Calculated properties

Task: estimate the Boltzmann transport at a constant relaxation time (r2SCAN's bands fitted to HSE06's, with spin-orbit coupling) result for hexagonal trisodium phosphide in P63/mmc, no. 194 (temperature: 600, bands: hse06, doping: 21).
Answer: doping-optimized n-type power factor at 600 K for a 10 fs scattering time 3.9 μW/(cm K²), best-axis power factor S²σ at optimal electron doping at 600 K for a relaxation time of 10 fs 4.5 μW/(cm K²), peak σS² along the most favorable axis relative to σS² along the least favorable axis at equal n-type doping (600 K) 1.2, CRTA Seebeck coefficient α at a p-type doping level of 10²¹ cm⁻³ and 600 K 183 μV K⁻¹, m*_cond (p = 10²¹ cm⁻³, T = 600 K) 2.06 m_0 and p-type Fermi surface complexity factor Nv*K* (10²¹ cm⁻³, 600 K) 2.8

Q: What does Boltzmann transport at a constant relaxation time (r2SCAN's bands fitted to HSE06's, with spin-orbit coupling) give for Ag3PSe4 in I-42m (temperature: 600, bands: hse06, doping: 21)?
A: The doping-optimized n-type power factor at 600 K for a 10 fs scattering time is 4.1 μW/(cm K²), the best-axis power factor S²σ at optimal electron doping at 600 K for a relaxation time of 10 fs is 4.2 μW/(cm K²), the peak σS² along the most favorable axis relative to σS² along the least favorable axis at equal n-type doping (600 K) is 1.1, the CRTA Seebeck coefficient α at a p-type doping level of 10²¹ cm⁻³ and 600 K is 171 μV K⁻¹, the m*_cond (p = 10²¹ cm⁻³, T = 600 K) is 1.18 m_0 and the p-type Fermi surface complexity factor Nv*K* (10²¹ cm⁻³, 600 K) is 5.6.

Task: estimate the Boltzmann transport at a constant relaxation time (r2SCAN's bands fitted to HSE06's, with spin-orbit coupling) result for RuAl2 in I4/mmm, no. 139.
Answer: doping-optimized n-type power factor at 600 K for a 10 fs scattering time 89.5 μW/(cm K²), best-axis power factor S²σ at optimal electron doping at 600 K for a relaxation time of 10 fs 108.3 μW/(cm K²), (S²σ)_max for hole doping (CRTA, τ = 10 fs, T = 600 K) 42.0 μW/(cm K²), (S²σ)_max for hole doping along the highest-PF axis (CRTA, τ = 10 fs, T = 600 K) 53.0 μW/(cm K²), thermopower of the undoped material at 600 K 256 μV K⁻¹ and inertial (conductivity) effective mass at 600 K with 10²⁰ electrons/cm³ 0.90 m_0

Q: What does Boltzmann transport at a constant relaxation time (r2SCAN's bands fitted to HSE06's, with spin-orbit coupling) give for CaGeTe2 in R-3m, no. 166?
A: The doping-optimized n-type power factor at 600 K for a 10 fs scattering time is 61.0 μW/(cm K²), the best-axis power factor S²σ at optimal electron doping at 600 K for a relaxation time of 10 fs is 68.7 μW/(cm K²), the (S²σ)_max for hole doping (CRTA, τ = 10 fs, T = 600 K) is 34.0 μW/(cm K²), the (S²σ)_max for hole doping along the highest-PF axis (CRTA, τ = 10 fs, T = 600 K) is 42.4 μW/(cm K²), the m*_cond (n-type, n = 10²¹ cm⁻³, T = 600 K) is 0.52 m_0 and the Seebeck coefficient at 600 K and an electron concentration of 10²¹ cm⁻³ in the constant relaxation time approximation is -106 μV K⁻¹.

Q: What does Boltzmann transport at a constant relaxation time (r2SCAN's bands fitted to HSE06's, with spin-orbit coupling) give for ordered CsMg0.5Cd0.5Br3 in Fm-3m, no. 225 (temperature: 600, bands: hse06, doping: 21)?
A: The doping-optimized n-type power factor at 600 K for a 10 fs scattering time is 5.6 μW/(cm K²), the best-axis power factor S²σ at optimal electron doping at 600 K for a relaxation time of 10 fs is 5.6 μW/(cm K²), the peak σS² along the most favorable axis relative to σS² along the least favorable axis at equal n-type doping (600 K) is 1.0, the CRTA Seebeck coefficient α at a p-type doping level of 10²¹ cm⁻³ and 600 K is 154 μV K⁻¹, the m*_cond (p = 10²¹ cm⁻³, T = 600 K) is 2.32 m_0 and the p-type Fermi surface complexity factor Nv*K* (10²¹ cm⁻³, 600 K) is 1.6.

Task: estimate the Boltzmann transport at a constant relaxation time (r2SCAN's bands fitted to HSE06's, with spin-orbit coupling) result for yttrium monoantimonide in P-6m2, no. 187.
Answer: doping-optimized n-type power factor at 600 K for a 10 fs scattering time 45.4 μW/(cm K²), best-axis power factor S²σ at optimal electron doping at 600 K for a relaxation time of 10 fs 65.8 μW/(cm K²), thermopower of the undoped material at 600 K 26 μV K⁻¹, inertial (conductivity) effective mass at 600 K with 10²⁰ electrons/cm³ 0.23 m_0, CRTA Seebeck coefficient α at an n-type carrier density of 10²⁰ cm⁻³ and 600 K -61 μV K⁻¹ and conductivity effective mass at a hole concentration of 10²⁰ cm⁻³ and 600 K 0.11 m_0

Task: estimate the Boltzmann transport at a constant relaxation time (r2SCAN's bands fitted to HSE06's, with spin-orbit coupling) result for pyrite-type RuS2 in Pa-3 (temperature: 600, bands: hse06, doping: 21).
Answer: doping-optimized n-type power factor at 600 K for a 10 fs scattering time 7.0 μW/(cm K²), best-axis power factor S²σ at optimal electron doping at 600 K for a relaxation time of 10 fs 7.0 μW/(cm K²), peak σS² along the most favorable axis relative to σS² along the least favorable axis at equal n-type doping (600 K) 1.0, CRTA Seebeck coefficient α at a p-type doping level of 10²¹ cm⁻³ and 600 K 275 μV K⁻¹, m*_cond (p = 10²¹ cm⁻³, T = 600 K) 2.44 m_0 and p-type Fermi surface complexity factor Nv*K* (10²¹ cm⁻³, 600 K) 7.0

Q: What does Boltzmann transport at a constant relaxation time (r2SCAN's bands fitted to HSE06's, with spin-orbit coupling) give for ZnAl2SnN4 in I-4, no. 82 (temperature: 600, bands: hse06, doping: 21)?
A: The doping-optimized n-type power factor at 600 K for a 10 fs scattering time is 5.6 μW/(cm K²), the best-axis power factor S²σ at optimal electron doping at 600 K for a relaxation time of 10 fs is 5.6 μW/(cm K²), the peak σS² along the most favorable axis relative to σS² along the least favorable axis at equal n-type doping (600 K) is 1.0, the CRTA Seebeck coefficient α at a p-type doping level of 10²¹ cm⁻³ and 600 K is 214 μV K⁻¹, the m*_cond (p = 10²¹ cm⁻³, T = 600 K) is 1.61 m_0 and the p-type Fermi surface complexity factor Nv*K* (10²¹ cm⁻³, 600 K) is 6.2.

Q: What does Boltzmann transport at a constant relaxation time (r2SCAN's bands fitted to HSE06's, with spin-orbit coupling) give for ZnGa2SiN4 in I-4 (temperature: 600, bands: hse06, doping: 21)?
A: The doping-optimized n-type power factor at 600 K for a 10 fs scattering time is 6.0 μW/(cm K²), the best-axis power factor S²σ at optimal electron doping at 600 K for a relaxation time of 10 fs is 6.3 μW/(cm K²), the peak σS² along the most favorable axis relative to σS² along the least favorable axis at equal n-type doping (600 K) is 1.2, the CRTA Seebeck coefficient α at a p-type doping level of 10²¹ cm⁻³ and 600 K is 179 μV K⁻¹, the m*_cond (p = 10²¹ cm⁻³, T = 600 K) is 1.46 m_0 and the p-type Fermi surface complexity factor Nv*K* (10²¹ cm⁻³, 600 K) is 4.5.

Q: What does Boltzmann transport at a constant relaxation time (r2SCAN's bands fitted to HSE06's, with spin-orbit coupling) give for Cu2CdSiS4 in I-42m, no. 121 (temperature: 600, bands: hse06, doping: 21)?
A: The doping-optimized n-type power factor at 600 K for a 10 fs scattering time is 5.3 μW/(cm K²), the best-axis power factor S²σ at optimal electron doping at 600 K for a relaxation time of 10 fs is 5.7 μW/(cm K²), the peak σS² along the most favorable axis relative to σS² along the least favorable axis at equal n-type doping (600 K) is 1.3, the CRTA Seebeck coefficient α at a p-type doping level of 10²¹ cm⁻³ and 600 K is 187 μV K⁻¹, the m*_cond (p = 10²¹ cm⁻³, T = 600 K) is 1.38 m_0 and the p-type Fermi surface complexity factor Nv*K* (10²¹ cm⁻³, 600 K) is 5.5.